SrAuAg [P-6m2], (11-20) surface plane, thickness t = 9.4 Å by HSE06 => calculated band gap 0.0 eV
Pd2Ni2Zn3 [R-3m], (10-11) surface plane, thickness t = 7.0 Å by TM => calculated band gap 0.0 eV
K2CdSbH [P21/m], (010) surface, 4.8 Å film by mBEEF => calculated band gap 1.8 eV
AuAgCuIn [P3m1], (11-20) surface plane, thickness t = 7.5 Å by HSE06 => calculated band gap 0.0 eV
FeCu4Se4 [I-42m] by HSE06 => calculated band gap 0.0 eV
AuAsTe4 [C2/m], (0 1 0) surface plane, thickness t = 6.3 Å by r²SCAN+SOC (remark: doubtful: the gap is so narrow that the bands may be crossed or inverted) => calculated band gap 0.1 eV
Zr2ZnAl [Amm2], (0 1 0) surface plane, thickness t = 5.0 Å by HSE12s => calculated band gap 0.0 eV
HfTi2Pt2NiAl3 [Amm2] by BLYP => calculated band gap 0.0 eV
Zr3FeAl3Si2 [P-62m], (10-10) surface plane, thickness t = 22.8 Å by HISS => calculated band gap 0.0 eV
V3W3Mo2 [Immm], (010) surface, 4.4 Å film by r2SCAN => calculated band gap 0.0 eV
CoPt5 [P-62m], (10-10) surface plane, thickness t = 8.2 Å by PBEsol => calculated band gap 0.0 eV
In3AgGa4S8 [P4/m] by HSE06 => calculated band gap 0.4 eV